## Hg2SiS4 (No. 121)
PET-OMAD-S+D3(BJ) (machine-learned potential) results
atomic volume: 22.8 Å3/atom